Relaxed structures from a DFT study of these cases:
- C on O's site with added H near the interface of amorphous HfO2 on amorphous InGaZn4O7
- C on O's site near the interface of amorphous HfO2 on amorphous InGaZn4O7

They can include metastable forms and reference structures, such as a clean host or a free molecule. Learned potentials proposed many of the starting structures, and made any amorphous part.

A periodic cell (CGa11HHf40In11O156Zn44, net moment 1 μB), relaxed in r2SCAN:
264
Lattice="11 0 0 0 11 0 0 0 26.5684" pbc="T T T"
O 4.424 8.608 0.017
O 2.973 6.455 0.584
O 10.959 7.125 0.555
In 1.48 2.557 0.83
O 6.774 8.98 0.889
O 9.706 9.5 0.889
Zn 0.095 10.839 1.017
Zn 7.324 7.118 1.101
O 1.883 10.015 1.154
O 6.16 5.556 1.295
Zn 2.858 8.391 1.279
Zn 5.859 1.808 1.442
O 1.303 4.521 1.42
O 5.167 10.983 1.482
In 7.976 10.527 1.587
Zn 4.393 5.985 1.922
O 10.826 1.604 1.987
Zn 3.301 0.062 2.071
Zn 10.139 7.929 2.188
O 7.753 1.474 2.27
O 2.587 1.84 2.456
Zn 5.537 9.185 2.47
O 5.311 3.27 2.558
O 8.852 4.145 2.641
Ga 9.26 2.381 2.743
Zn 6.873 4.344 2.677
O 4.203 7.856 2.725
O 8.384 7.278 2.778
Zn 1.433 5.24 3.157
O 3.404 5.494 3.596
O 7.018 9.987 3.57
Zn 0.93 1.84 3.703
In 3.67 3.23 3.741
O 0.068 6.534 3.652
O 10.228 9.192 3.895
O 3.926 10.579 3.942
In 8.969 5.721 4.097
O 1.642 3.567 4.33
Zn 5.716 0.252 4.372
Ga 3.632 7.188 4.422
O 9.9 1.882 4.478
Zn 8.175 8.728 4.482
O 7.011 4.866 4.587
O 2.158 8.382 4.564
Zn 10.089 10.951 4.715
Ga 0.371 7.979 4.777
O 1.219 0.314 5.114
O 4.936 2.09 5.063
Ga 2.708 10.068 5.173
Zn 6.298 3.374 5.517
O 4.97 7.456 5.62
O 8.141 7.199 5.672
Zn 0.933 4.706 5.773
O 9.942 4.971 5.833
Zn 6.406 6.186 5.967
Zn 9.484 3.066 6.075
O 8.874 10.38 6.114
O 5.971 10.851 6.345
O 2.178 5.986 6.461
O 10.969 7.977 6.555
Ga 1.117 1.348 6.675
O 7.717 2.401 6.729
Zn 4.583 1.245 6.779
O 0.401 3.008 6.815
Zn 5.291 9.002 6.754
Ga 7.644 0.482 6.927
O 5.413 4.635 6.937
O 3.332 9.666 6.875
In 9.383 6.605 7.296
Zn 10.184 9.614 7.436
O 2.765 1.18 7.48
Zn 3.697 5.339 7.472
O 10.992 0.406 7.804
Zn 1.588 7.337 7.828
O 7.825 5.383 8.17
O 6.283 8.254 8.306
In 6.613 3.591 8.432
Zn 0.81 4.114 8.384
O 5.197 1.996 8.496
Ga 2.575 10.423 8.484
O 10.963 5.878 8.588
O 7.619 0.195 8.737
O 9.369 8.422 8.795
O 1.321 9.064 8.837
O 2.667 4.129 8.922
O 3.39 6.871 8.929
Zn 3.295 2.319 9.226
Zn 4.599 8.3 9.417
Ga 0.176 1.088 9.521
Zn 5.697 0.481 9.574
O 10.663 2.918 9.555
O 4.112 10.207 9.612
In 6.791 6.367 9.662
In 7.627 9.278 9.771
O 1.955 0.783 9.894
O 5.391 4.828 10.097
Ga 10.348 5.74 10.34
O 7.35 2.959 10.43
In 10.897 8.936 10.413
O 10.043 0.099 10.534
Zn 8.199 1.192 10.515
In 3.354 5.445 10.494
C 10.606 3.722 10.799
O 6.06 7.946 10.83
O 8.534 5.993 10.938
O 4.006 2.097 11.086
H 0.64 3.872 11.143
O 6.801 10.894 11.098
O 0.43 6.963 11.236
Zn 5.586 3.263 11.402
Zn 8.595 4.044 11.508
O 8.953 8.84 11.484
In 3.31 10.961 11.545
O 1.558 9.709 11.892
O 2.207 4.619 12.136
O 3.764 6.824 12.148
Zn 2.125 7.899 12.135
Zn 10.447 2.355 12.285
Zn 2.659 2.65 12.414
Zn 9.29 10.506 12.373
Zn 8.412 7.281 12.503
O 8.829 1.375 12.584
Ga 5.215 7.929 12.558
O 4.702 9.7 12.604
Zn 6.364 10.795 12.989
O 1.013 1.663 13.053
Zn 0.637 5.588 13.108
O 5.12 3.982 13.198
O 8.212 4.045 13.445
O 6.628 7.03 13.387
O 3.69 0.887 13.49
Zn 3.491 5.093 13.645
Zn 1.086 10.756 13.723
Zn 6.528 5.08 13.832
O 9.698 6.558 13.809
O 1.486 7.202 13.818
O 6.461 1.612 13.896
O 10.261 9.896 13.935
Ga 8.16 2.284 14.153
O 7.23 9.587 14.28
O 2.878 3.17 14.381
O 10.909 4.17 14.39
Zn 10.788 8.07 14.415
Zn 4.098 10.229 14.611
Hf 4.725 2.219 14.724
O 4.577 8.182 14.745
O 2.214 9.699 14.935
Hf 1.085 2.621 15.028
Hf 9.263 5.145 15.248
O 9.447 1.509 15.28
Hf 8.816 10.266 15.419
O 3.101 5.721 15.461
O 7.292 5.826 15.536
Hf 2.658 7.696 15.467
Hf 6.573 7.816 15.506
O 1.026 0.811 15.706
O 4.729 0.664 16.066
O 8.136 3.583 16.069
O 5.049 3.736 16.085
O 8.54 8.265 16.069
O 0.713 7.885 16.215
O 7.536 0.458 16.461
O 10.284 9.912 16.717
O 1.809 3.304 16.801
Hf 1.355 10.227 16.934
O 9.812 5.912 16.982
O 5.447 6.58 16.984
O 5.959 9.1 17.005
Hf 3.375 4.621 17.158
O 2.98 8.79 17.214
Hf 8.751 1.984 17.305
Hf 6.614 4.703 17.334
Hf 10.168 7.9 17.505
Hf 5.88 0.073 17.634
O 10.242 3.442 18.032
O 2.018 0.646 18.158
Hf 4.557 7.937 18.175
O 10.254 0.964 18.302
O 7.314 2.975 18.344
O 3.003 6.255 18.317
Hf 0.949 2.251 18.5
O 4.929 4.327 18.507
O 7.742 5.847 18.68
O 0.444 9.249 18.713
O 7.626 0.437 18.892
O 8.786 8.666 18.887
O 4.812 9.89 18.982
Hf 9.597 5.064 19.136
O 0.177 6.612 19.115
O 5.159 1.516 19.19
O 2.358 3.812 19.163
Hf 9.404 10.582 19.588
O 5.659 7.393 19.823
Hf 4.235 3.257 20.075
Hf 1.827 5.666 20.052
Hf 7.701 7.656 20.25
Hf 7.263 2.04 20.331
O 8.687 3.652 20.414
O 0.685 2.01 20.505
Hf 1.185 8.893 20.488
Hf 4.438 0.015 20.56
O 2.744 7.551 20.644
O 10.977 4.645 20.729
O 2.478 10.382 20.666
O 9.03 1.142 20.832
O 9.006 6.382 20.914
O 5.931 3.456 21.098
O 10.916 10.402 21.067
O 3.418 1.714 21.204
O 3.543 4.95 21.193
O 8.391 9.522 21.252
O 6.251 0.52 21.393
Hf 10.073 2.749 21.564
Hf 4.728 7.388 21.668
Hf 1.644 0.816 21.904
O 4.792 9.453 21.858
O 10.996 7.963 22.024
O 6.771 7.961 22.123
O 1.41 5.897 22.305
Hf 10.221 5.892 22.458
O 5.746 5.893 22.625
O 7.841 2.538 22.657
Hf 6.696 10.01 22.658
O 1.692 3.108 22.863
Hf 9.985 9.886 22.889
O 10.85 1.151 22.962
Hf 6.543 4.081 22.98
O 1.546 9.706 23.04
Hf 2.891 4.566 23.105
O 10.309 3.949 23.204
O 8.288 5.489 23.429
O 3.609 7.389 23.357
Hf 1.567 7.672 23.459
O 8.343 10.899 23.529
O 4.615 3.476 23.605
O 2.405 0.934 23.832
O 8.895 8.273 23.765
Hf 7.153 7.091 24.085
O 5.752 0.624 24.213
Hf 0.51 2.456 24.514
O 10.967 6.723 24.475
O 6.151 8.921 24.452
Hf 7.761 1.501 24.627
Hf 4.086 1.876 24.849
O 2.457 5.684 24.763
O 10.764 9.737 24.821
Zn 9.136 4.152 24.899
O 7.188 3.576 24.967
O 9.541 2.108 25.12
Hf 1.859 10.405 25.109
O 5.644 6.104 25.219
O 2.113 8.36 25.299
Hf 3.946 7.122 25.414
O 2.398 2.956 25.524
O 10.982 4.127 25.723
Hf 9.863 8.117 25.661
O 3.71 0.038 25.773
O 8.198 7.023 25.908
O 0.82 0.936 26.044
Hf 5.603 10.188 26.017
O 7.327 0.368 26.281
Zn 5.928 4.397 26.265
Hf 1.097 5.678 26.345
O 5.107 2.615 26.377

A periodic cell (CGa11HHf40In11O156Zn44, charge +4, net moment 1 μB), relaxed in r2SCAN:
264
Lattice="11 0 0 0 11 0 0 0 26.5684" pbc="T T T"
O 4.392 8.579 0.123
O 2.985 6.441 0.544
O 10.976 7.123 0.514
O 9.717 9.49 0.821
In 1.485 2.471 0.88
O 6.758 8.979 0.928
Zn 0.17 10.768 1.001
Zn 7.321 7.111 1.066
O 6.157 5.543 1.293
Zn 2.79 8.335 1.277
O 1.286 4.467 1.39
Zn 5.856 1.779 1.474
In 8 10.511 1.546
O 1.805 9.9 1.562
O 5.117 10.964 1.574
Zn 4.372 5.963 1.884
O 10.832 1.538 2.004
Zn 10.151 7.915 2.137
Zn 3.272 10.966 2.239
O 7.755 1.422 2.271
O 2.587 1.774 2.518
Zn 5.554 9.148 2.504
O 5.329 3.211 2.639
O 8.848 4.078 2.628
Ga 9.266 2.317 2.746
Zn 6.872 4.309 2.651
O 4.231 7.815 2.733
O 8.405 7.229 2.754
Zn 1.434 5.183 3.116
O 3.384 5.449 3.598
O 7.026 9.954 3.61
Zn 0.919 1.728 3.737
O 0.066 6.44 3.693
In 3.657 3.178 3.761
O 10.197 9.112 3.921
In 8.974 5.645 4.056
O 3.923 10.484 4.098
O 1.62 3.492 4.309
Zn 5.711 0.185 4.424
Ga 3.656 7.16 4.365
Zn 8.157 8.603 4.39
O 9.873 1.79 4.495
O 7.016 4.779 4.59
O 2.152 8.264 4.675
Ga 0.348 7.908 4.785
Zn 10.028 10.862 4.751
O 4.899 2.023 5.137
O 1.185 0.216 5.2
Ga 2.661 9.965 5.273
Zn 6.279 3.3 5.502
Zn 0.829 4.58 5.675
O 8.121 7.119 5.653
O 4.894 7.331 5.684
O 9.878 4.86 5.82
Zn 6.383 6.114 5.894
Zn 9.442 2.954 6.094
O 8.896 10.324 6.232
O 5.933 10.766 6.419
O 10.978 7.882 6.584
Ga 1.071 1.252 6.747
Zn 5.252 8.922 6.718
Zn 4.532 1.163 6.837
O 7.679 2.292 6.804
O 1.981 5.662 6.762
O 0.348 2.902 6.855
Ga 7.611 0.379 6.976
O 5.434 4.572 6.972
O 3.265 9.543 6.993
In 9.366 6.488 7.243
Zn 3.713 5.242 7.479
Zn 10.189 9.476 7.51
O 2.718 1.078 7.583
O 10.971 0.283 7.908
Zn 1.525 7.255 7.906
Zn 0.97 4.198 8.226
O 7.893 5.199 8.214
O 6.258 8.136 8.264
In 6.567 3.463 8.455
O 5.171 1.863 8.591
O 10.891 5.8 8.614
Ga 2.516 10.325 8.577
O 7.556 0.051 8.815
O 9.364 8.233 8.833
O 3.396 6.809 8.924
O 2.727 4.027 8.995
O 1.254 8.968 8.998
Zn 3.263 2.211 9.292
Zn 4.569 8.257 9.347
In 6.741 6.244 9.527
Ga 0.137 1 9.576
O 10.856 2.894 9.581
Zn 5.665 0.327 9.658
In 7.668 9.115 9.7
O 4.078 10.126 9.705
O 1.886 0.653 10.007
O 5.394 4.73 10.093
Ga 10.182 5.776 10.286
Zn 8.118 1.093 10.462
O 7.253 2.802 10.506
In 3.354 5.403 10.495
C 10.774 3.613 10.716
O 6.183 7.839 10.744
In 10.99 8.814 10.7
O 9.93 0.325 10.778
H 0.737 4.057 11.048
O 8.437 5.803 10.981
O 3.881 2.004 11.204
O 0.284 6.799 11.328
O 6.788 10.788 11.294
Zn 5.486 3.161 11.464
O 8.953 8.726 11.475
In 3.236 10.922 11.636
O 10.002 3.161 11.694
Zn 8.177 3.995 11.748
O 2.167 4.606 12.082
O 1.506 9.666 12.061
O 3.825 6.674 12.173
Ga 5.322 7.751 12.349
Zn 10.337 1.333 12.444
Zn 2.482 2.685 12.409
Zn 8.42 7.123 12.513
O 4.371 9.288 12.563
Zn 8.359 10.152 12.575
Zn 2.642 8.201 12.746
Zn 0.749 5.823 13.037
Zn 5.835 10.884 13.142
O 5.029 4.051 13.151
O 1.008 1.529 13.299
O 6.566 7.018 13.481
O 3.986 0.602 13.587
O 8.899 0.787 13.568
Zn 3.429 5.172 13.595
O 6.371 1.791 13.696
O 8.057 4 13.662
O 9.688 6.494 13.806
Zn 0.974 10.545 13.808
O 10.207 9.704 14.043
Zn 6.364 5 14.105
O 1.6 7.355 14.082
O 7.101 9.642 14.138
O 2.842 3.043 14.306
Ga 8.038 2.202 14.403
O 0.312 4.587 14.509
Zn 10.755 7.945 14.557
Hf 4.718 2.397 14.683
Hf 0.939 2.773 15.075
Hf 9.386 5.039 15.204
Zn 3.915 10.399 15.205
O 9.562 2.95 15.419
O 3.31 5.802 15.393
O 1.993 10.094 15.36
Hf 8.765 10.237 15.355
Hf 6.626 7.882 15.453
O 4.41 8.494 15.503
O 7.386 5.756 15.591
O 8.571 8.225 15.898
O 5.229 3.896 15.99
O 7.848 1.041 16.065
Hf 2.518 7.594 16.055
O 4.854 0.981 16.154
O 0.26 1.273 16.25
O 0.558 8.145 16.393
O 2.038 3.273 16.715
O 6.411 9.584 16.828
O 9.754 5.907 16.963
O 5.716 6.924 17.036
O 9.894 10.148 16.97
Hf 3.435 4.659 17.061
Hf 1.06 10.45 17.162
Hf 9.344 2.031 17.348
Hf 6.224 0.529 17.535
Hf 6.657 5.087 17.452
O 8.022 3.631 17.608
Hf 9.988 7.88 17.603
O 2.912 8.952 17.623
O 2.596 6.313 17.805
Hf 4.854 8.552 17.918
O 2.272 0.725 18.044
O 10.603 3.515 18.055
Hf 1.25 2.335 18.502
O 4.973 4.569 18.473
O 10.627 0.989 18.617
O 7.976 0.884 18.674
O 7.778 6.108 18.795
O 8.579 8.764 18.8
O 0.24 9.299 18.835
O 5.129 10.343 18.774
O 2.492 3.952 19.115
Hf 9.552 5.024 19.079
O 0.05 6.643 19.067
O 5.514 1.83 19.201
Hf 9.497 10.57 19.578
O 5.614 7.745 19.695
Hf 1.723 5.728 19.975
Hf 4.374 3.465 20.093
O 8.756 3.513 20.257
Hf 7.702 7.737 20.301
Hf 4.481 0.155 20.443
O 0.914 2.144 20.534
O 2.689 7.529 20.539
Hf 1.261 8.99 20.522
O 2.543 10.51 20.491
Hf 7.313 2.046 20.577
O 10.985 4.678 20.645
O 9.074 1.075 20.982
O 8.975 6.373 20.97
O 3.542 1.844 21.094
O 6.059 3.652 21.101
O 3.59 5.109 21.142
O 8.667 9.422 21.148
O 0.041 10.523 21.105
O 6.27 0.476 21.367
Hf 10.24 2.74 21.479
Hf 4.68 7.439 21.536
O 4.638 9.564 21.764
Hf 1.735 0.848 21.872
O 0.041 8.053 22.011
O 6.702 8.186 22.131
O 1.372 5.936 22.248
Hf 10.206 5.929 22.471
O 5.839 6.008 22.462
O 7.639 2.508 22.678
Hf 9.853 9.945 22.771
O 10.944 1.222 22.929
O 1.731 3.228 22.935
O 1.819 9.712 22.905
Hf 6.322 10.125 22.878
O 10.253 3.947 23.099
Hf 6.515 4.191 23.066
Hf 2.916 4.708 23.062
O 3.605 7.321 23.256
Hf 1.563 7.712 23.433
O 8.258 5.493 23.503
O 8.173 10.847 23.495
O 4.599 3.555 23.638
O 8.889 8.258 23.71
O 2.498 1.006 23.768
Hf 7.142 7.162 24.013
O 5.637 0.588 24.227
O 10.972 6.729 24.446
Hf 0.521 2.493 24.513
O 5.893 8.848 24.541
Hf 7.743 1.504 24.643
O 10.848 9.67 24.632
O 2.46 5.746 24.749
Hf 4.04 1.962 24.91
Zn 9.123 4.16 24.876
Hf 1.879 10.439 24.925
O 9.54 2.063 25.043
O 7.206 3.553 25.008
O 5.638 6.038 25.1
O 2.206 8.438 25.245
Hf 3.992 7.178 25.362
O 2.367 2.961 25.606
Hf 9.874 8.128 25.594
O 10.939 4.148 25.658
O 3.63 0.078 25.836
O 8.162 7.121 25.87
O 0.835 0.88 26.006
Hf 5.489 10.195 26.142
O 7.25 0.363 26.277
Zn 5.937 4.407 26.262
Hf 1.105 5.649 26.328
O 5.123 2.619 26.422

A periodic cell (CGa11HHf40In11O156Zn44, charge +3), relaxed in r2SCAN:
264
Lattice="11 0 0 0 11 0 0 0 26.5684" pbc="T T T"
O 4.388 8.584 0.132
O 10.968 7.127 0.513
O 2.984 6.444 0.551
O 9.71 9.493 0.83
In 1.469 2.487 0.886
O 6.743 8.982 0.946
Zn 0.155 10.779 1.012
Zn 7.322 7.12 1.084
O 6.153 5.554 1.297
Zn 2.804 8.337 1.317
O 1.268 4.481 1.403
Zn 5.854 1.796 1.488
O 1.819 9.923 1.503
In 7.991 10.509 1.565
O 5.122 10.978 1.572
Zn 4.372 5.975 1.907
O 10.824 1.552 2.007
Zn 10.146 7.905 2.152
Zn 3.27 10.991 2.223
O 7.754 1.434 2.266
O 2.58 1.795 2.519
Zn 5.538 9.147 2.534
O 5.329 3.234 2.643
O 8.847 4.099 2.647
Zn 6.87 4.34 2.677
Ga 9.258 2.337 2.751
O 8.394 7.237 2.771
O 4.214 7.812 2.769
Zn 1.416 5.186 3.144
O 3.381 5.447 3.597
O 7.025 9.962 3.613
Zn 0.913 1.764 3.749
O 0.057 6.477 3.665
In 3.652 3.195 3.769
O 10.199 9.13 3.919
In 8.98 5.666 4.092
O 3.928 10.503 4.072
O 1.617 3.515 4.331
Zn 5.712 0.204 4.421
Ga 3.634 7.136 4.422
Zn 8.16 8.624 4.428
O 9.869 1.809 4.494
O 7.024 4.799 4.613
O 2.15 8.297 4.641
Zn 10.033 10.88 4.738
Ga 0.353 7.922 4.787
O 4.895 2.031 5.127
O 1.191 0.233 5.181
Ga 2.672 9.983 5.254
Zn 6.269 3.313 5.503
O 8.147 7.133 5.68
O 4.936 7.353 5.672
Zn 0.894 4.616 5.762
O 9.918 4.886 5.839
Zn 6.41 6.117 5.967
Zn 9.445 2.987 6.089
O 8.877 10.344 6.201
O 5.937 10.789 6.408
O 2.101 5.855 6.558
O 10.969 7.904 6.577
Ga 1.073 1.249 6.741
Zn 5.267 8.939 6.72
Zn 4.526 1.169 6.832
O 7.678 2.318 6.791
O 0.363 2.907 6.822
Ga 7.611 0.409 6.97
O 5.394 4.551 6.955
O 3.286 9.575 6.97
In 9.395 6.504 7.292
Zn 3.681 5.258 7.46
Zn 10.18 9.504 7.473
O 2.715 1.089 7.574
O 10.98 0.274 7.888
Zn 1.535 7.251 7.884
O 7.824 5.248 8.144
Zn 0.82 4.067 8.345
O 6.273 8.175 8.268
In 6.535 3.481 8.449
O 5.145 1.875 8.583
O 10.932 5.804 8.624
Ga 2.521 10.327 8.57
O 7.56 0.09 8.806
O 9.388 8.308 8.83
O 2.662 4.048 8.942
O 3.398 6.814 8.917
O 1.287 8.957 8.982
Zn 3.237 2.234 9.277
Zn 4.585 8.254 9.341
O 10.695 2.828 9.52
Ga 0.116 0.995 9.572
In 6.791 6.233 9.594
Zn 5.674 0.358 9.66
In 7.665 9.147 9.695
O 4.089 10.136 9.699
O 1.88 0.661 9.991
O 5.366 4.75 10.083
Zn 8.162 1.133 10.45
Ga 10.337 5.533 10.384
O 7.194 2.799 10.482
In 3.316 5.414 10.476
In 10.945 8.764 10.624
O 6.184 7.848 10.744
O 9.935 0.235 10.766
C 10.731 3.558 10.759
O 8.476 5.76 10.966
O 3.854 2.024 11.191
H 0.752 3.476 11.151
O 0.303 6.795 11.336
O 6.811 10.803 11.283
Zn 5.456 3.183 11.443
O 8.928 8.697 11.474
In 3.224 10.926 11.618
O 9.85 3.011 11.679
Zn 8.161 3.975 11.747
O 1.503 9.654 12.031
O 2.211 4.631 12.107
O 3.835 6.693 12.159
Zn 10.338 1.29 12.436
Zn 2.461 2.698 12.404
Ga 5.328 7.768 12.352
Zn 8.454 7.077 12.474
O 4.38 9.304 12.569
Zn 8.369 10.14 12.561
Zn 2.616 8.183 12.684
Zn 0.776 5.805 13.024
Zn 5.842 10.881 13.116
O 5.042 4.044 13.159
O 1.006 1.505 13.313
O 6.564 7.011 13.482
O 3.991 0.613 13.571
O 8.909 0.749 13.604
Zn 3.457 5.192 13.588
O 6.382 1.774 13.698
O 8.052 3.995 13.687
O 9.682 6.479 13.818
Zn 0.981 10.509 13.778
Zn 6.375 5.007 14.099
O 1.619 7.354 14.084
O 7.099 9.631 14.141
O 10.215 9.68 14.051
O 2.844 3.032 14.305
Ga 8.05 2.192 14.396
O 0.317 4.577 14.505
Zn 10.767 7.922 14.542
Hf 4.723 2.394 14.668
Hf 0.942 2.758 15.066
Hf 9.389 5.024 15.203
Zn 3.923 10.394 15.166
O 2 10.092 15.35
Hf 8.764 10.235 15.343
O 9.579 2.932 15.419
O 3.325 5.798 15.398
Hf 6.635 7.876 15.445
O 4.415 8.495 15.515
O 7.389 5.759 15.598
O 8.573 8.223 15.908
O 5.23 3.886 16
Hf 2.524 7.587 16.045
O 4.854 0.977 16.146
O 7.85 1.04 16.074
O 0.287 1.285 16.294
O 0.563 8.142 16.391
O 2.047 3.262 16.711
O 6.416 9.586 16.83
O 9.756 5.907 16.964
O 5.719 6.923 17.039
O 9.903 10.157 16.96
Hf 3.442 4.643 17.058
Hf 1.068 10.435 17.147
Hf 9.343 2.031 17.351
Hf 6.223 0.529 17.525
Hf 6.656 5.087 17.451
O 8.028 3.635 17.605
Hf 9.984 7.884 17.592
O 2.909 8.934 17.625
O 2.58 6.288 17.813
Hf 4.858 8.557 17.906
O 2.271 0.699 18.063
O 10.607 3.52 18.053
Hf 1.251 2.319 18.483
O 4.974 4.57 18.48
O 10.608 1.005 18.641
O 7.97 0.884 18.684
O 7.777 6.105 18.801
O 8.581 8.766 18.802
O 0.236 9.304 18.829
O 5.119 10.349 18.766
O 2.499 3.93 19.111
Hf 9.558 5.025 19.073
O 0.051 6.653 19.068
O 5.51 1.832 19.206
Hf 9.492 10.575 19.58
O 5.617 7.754 19.695
Hf 1.736 5.728 19.941
Hf 4.373 3.458 20.095
O 8.762 3.511 20.256
Hf 7.705 7.737 20.301
Hf 4.482 0.15 20.443
O 0.936 2.134 20.531
O 2.691 7.528 20.53
Hf 1.254 8.982 20.508
O 2.547 10.493 20.499
Hf 7.314 2.048 20.586
O 0 4.676 20.63
O 9.075 1.077 20.994
O 8.982 6.375 20.972
O 3.551 1.832 21.113
O 6.058 3.656 21.103
O 3.585 5.11 21.134
O 0.046 10.521 21.105
O 8.669 9.423 21.152
O 6.278 0.463 21.359
Hf 10.26 2.739 21.463
Hf 4.68 7.444 21.534
O 4.638 9.564 21.773
Hf 1.74 0.834 21.878
O 0.042 8.066 22.014
O 6.704 8.186 22.133
O 1.369 5.947 22.251
Hf 10.215 5.928 22.468
O 5.833 6.01 22.462
O 7.616 2.503 22.686
Hf 9.854 9.951 22.773
O 10.947 1.228 22.922
O 1.732 3.246 22.941
O 1.822 9.726 22.926
Hf 6.325 10.127 22.884
O 10.249 3.948 23.083
Hf 6.509 4.195 23.072
Hf 2.915 4.727 23.059
O 3.6 7.32 23.255
Hf 1.561 7.722 23.438
O 8.256 5.498 23.506
O 8.174 10.854 23.497
O 4.595 3.562 23.642
O 8.883 8.269 23.717
O 2.473 1.023 23.789
Hf 7.141 7.166 24.019
O 5.638 0.594 24.227
O 10.966 6.737 24.444
Hf 0.531 2.491 24.51
O 5.892 8.851 24.546
Hf 7.74 1.507 24.649
O 10.844 9.677 24.64
O 2.458 5.75 24.755
Hf 4.037 1.97 24.916
Zn 9.129 4.16 24.868
O 9.541 2.07 25.032
O 7.208 3.559 25.015
Hf 1.877 10.442 24.952
O 5.633 6.041 25.1
O 2.204 8.437 25.249
Hf 3.986 7.182 25.372
O 2.371 2.967 25.62
Hf 9.868 8.136 25.602
O 10.946 4.152 25.65
O 3.636 0.086 25.836
O 8.154 7.132 25.877
O 0.826 0.892 26.013
Hf 5.492 10.197 26.154
O 7.259 0.353 26.276
Zn 5.941 4.415 26.272
Hf 1.104 5.656 26.338
O 5.129 2.623 26.423
